Computed values

- alpha-quartz silicon dioxide (P3221), Si monovacancy (V(Si)), N↑ − N↓ equivalent to 1 μB at q = -1 and 0 μB at q = -2, higher-lying local minimum at q = -1: DD-r2SCAN (remark: one charge is never the lowest (negative U)) offset ΔQ of the potential energy curve minima for charge states -1 and -2 2.34 amu^½ Å, maximum displacement of any atom between the q = -1 and q = -2 geometries 0.26 Å
- β-trisilicon tetranitride, Fe interstitial defect (Fe(i)), N↑ − N↓ equivalent to 3 μB at q = -1 and 2 μB at q = -2, higher-lying local minimum at q = -1: DFT-r2SCAN offset ΔQ of the potential energy curve minima for charge states -1 and -2 2.68 amu^½ Å, maximum displacement of any atom between the q = -1 and q = -2 geometries 0.45 Å
- monoclinic HfO2 (P21/c), interstitial O, net spin 0 μB at charge +2 and 1 μB at charge +1: DFT-r2SCAN (remark: one charge would lose its carrier to a band) offset ΔQ of the potential energy curve minima for charge states +2 and +1 4.58 amu^½ Å, maximum displacement of any atom between the q = +2 and q = +1 geometries 0.49 Å
- hydrogen interstitial near the interface between monoclinic HfO2(001) and amorphous SiO2, host a-SiO2, depth from interface 2: 0.5 Å, bonded neighbors: 1 O at q = +1, 2 Hf at q = -1: DFT-HSE06 (remark: one site in one model; this method missed its lab check; includes rebonding) total mass-weighted displacement, +1/-1 7.1 amu^½ Å
- elemental silicon, Se-vacancy pair (Se(Si)–V(Si)), total magnetic moment 2 μB for q = 0 and 1 μB for q = -1: DFT-r2SCAN (remark: the spin is unsure; one charge would lose its carrier to a band) offset ΔQ of the potential energy curve minima for charge states 0 and -1 2.07 amu^½ Å, maximum displacement of any atom between the q = 0 and q = -1 geometries 0.18 Å
- indium gallium zinc oxide (P2/m), substitutional Os on the Ga site (Os(Ga)), cation-ordered structure, total magnetic moment 2 μB for q = +1 and 3 μB for q = 0: DFT-HSE06 offset ΔQ of the potential energy curve minima for charge states +1 and 0 2.75 amu^½ Å, maximum displacement of any atom between the q = +1 and q = 0 geometries 0.18 Å
- monoclinic ZrO2 (P21/c), interstitial F, net spin 2 μB at charge +1 and 1 μB at charge 0, in a metastable form at charge 0: HISS (remark: the same atoms are lower as another defect) offset ΔQ of the potential energy curve minima for charge states +1 and 0 3.13 amu^½ Å, maximum displacement of any atom between the q = +1 and q = 0 geometries 0.43 Å
- wurtzite GaN (P63mc), Ga on N's site, net spin 0 μB at charge +4 and 1 μB at charge +3: DFT-HSE06 (remark: one charge is never the lowest (negative U)) offset ΔQ of the potential energy curve minima for charge states +4 and +3 2.97 amu^½ Å, maximum displacement of any atom between the q = +4 and q = +3 geometries 0.23 Å
- α-Al2O3 (R-3c), P on O's site, net spin 0 μB at charge +3 and 1 μB at charge +2, in a metastable form at charge +2: DFT-r2SCAN (remark: it has rearranged away from the named sites; one charge is never the lowest (negative U)) offset ΔQ of the potential energy curve minima for charge states +3 and +2 4.00 amu^½ Å, maximum displacement of any atom between the q = +3 and q = +2 geometries 0.60 Å
- zinc-blende SiGe (F-43m), Tc on Si's site, an ordered alloy, net spin 1 μB at charge 0 and 0 μB at charge -1: HISS offset ΔQ of the potential energy curve minima for charge states 0 and -1 0.82 amu^½ Å, maximum displacement of any atom between the q = 0 and q = -1 geometries 0.04 Å
- germanium, substitutional Ir (Ir(Ge)), total magnetic moment 0 μB for q = +1 and 1 μB for q = 0: DFT-r2SCAN offset ΔQ of the potential energy curve minima for charge states +1 and 0 0.62 amu^½ Å, maximum displacement of any atom between the q = +1 and q = 0 geometries 0.01 Å
- 4H-carborundum, substitutional O on the C site (O(C)), C site with quasi-cubic stacking, spin magnetic moments of 1 μB in the +1 charge state and 0 μB in the 0 charge state, with the +1 state in a metastable atomic configuration: DFT-r2SCAN offset ΔQ of the potential energy curve minima for charge states +1 and 0 3.99 amu^½ Å, maximum displacement of any atom between the q = +1 and q = 0 geometries 0.57 Å
- aluminium nitride, substitutional C on the N site (C(N)), total magnetic moment 2 μB for q = +1 and 1 μB for q = 0: DFT-r2SCAN offset ΔQ of the potential energy curve minima for charge states +1 and 0 1.20 amu^½ Å, maximum displacement of any atom between the q = +1 and q = 0 geometries 0.13 Å